Calculated properties

Q: What does r²SCAN+D3(BJ) give for C6H4Br2O2Se (Pc) (at 0.5 GPa) (remark: without LO-TO splitting)?
A: The ω_max(Γ) is 3148 1/cm.

Task: estimate the SevenNet-l3i5 (machine-learned potential) result for IrCo6Ti5 (Cmmm) (remark: without LO-TO splitting).
Answer: ω_max(Γ) 234 1/cm

Q: What does PBEsol give for TiVMn4 (P-3m1) (remark: without LO-TO splitting)?
A: The ω_max(Γ) is 382 1/cm.

Task: estimate the PBEsol result for Na3Sr3Sb2Bi (P-62m) (remark: without LO-TO splitting).
Answer: ω_max(Γ) 196 1/cm

Task: estimate the PBEsol result for MgLa2SiO6 (R-3) (remark: without LO-TO splitting).
Answer: ω_max(Γ) 759 1/cm

Task: estimate the SevenNet-0 (machine-learned potential) result for Ta2V3Rh (R-3m) (remark: without LO-TO splitting).
Answer: ω_max(Γ) 267 1/cm

Q: What does PET-OMat-S (machine-learned potential) give for W2Fe3Sb (P6_3/mmc) (remark: without LO-TO splitting)?
A: The ω_max(Γ) is 386 1/cm.

Q: What does rVV10 give for C28H26Sn2 (P-1) (remark: without LO-TO splitting)?
A: The ω_max(Γ) is 3152 1/cm.

Task: estimate the PBEsol result for RuCuP (F-43m) (remark: without LO-TO splitting).
Answer: ω_max(Γ) 369 1/cm

Q: What does PET-OMat-S (machine-learned potential) give for Fe5Zn (P4/mmm) (remark: without LO-TO splitting)?
A: The ω_max(Γ) is 277 1/cm.

Q: What does PET-OMat-S+D3(BJ) (machine-learned potential) give for beta-tetrathiafulvalene (C6H4S4) (at p = 4 GPa) (remark: without LO-TO splitting)?
A: The ω_max(Γ) is 3193 1/cm.

Task: estimate the SevenNet-l3i5 (machine-learned potential) result for MnCo3Te2Se2 (Cmm2) (remark: without LO-TO splitting).
Answer: ω_max(Γ) 311 1/cm

Task: estimate the PET-MAD-S 1.6 (machine-learned potential) result for Y4Cu4Se3STe4 (Pm) (remark: without LO-TO splitting).
Answer: ω_max(Γ) 269 1/cm

Task: estimate the PET-OMAD-S (machine-learned potential) result for MgZnInAl2 (I4mm) (remark: without LO-TO splitting).
Answer: ω_max(Γ) 297 1/cm

Q: What does SevenNet-l3i5 (machine-learned potential) give for Pb2TiO3F2 (P4/nmm) (remark: without LO-TO splitting)?
A: The ω_max(Γ) is 803 1/cm.

Q: What does PET-OMAD-S (machine-learned potential) give for Pd4CuAg (C2/m) (remark: without LO-TO splitting)?
A: The ω_max(Γ) is 223 1/cm.